Crystal & Case & Theory & ¹³C isotropic hyperfine parameter a_iso [MHz] & Dipolar ¹³C hyperfine coupling constant T (A∥ = a_iso + 2T) [MHz] & Spin-up minus spin-down electron count in the atom's Voronoi cell [electrons] \\
\hline
3C-silicon carbide & nearest-neighbor Vac_C–Vac_C pair, 3C polytype, charge +1, spin 1/2, about Cs symmetry, nucleus: C with 4 Si at 1.87 to 1.90 Å, 1.87 Å from the atom with the most spin, mean of 2 alike, the lower in isotropic coupling's size of 2 such & PBEsol on HSE06 geometries & 15.3 & 1.56 & 0.018 \\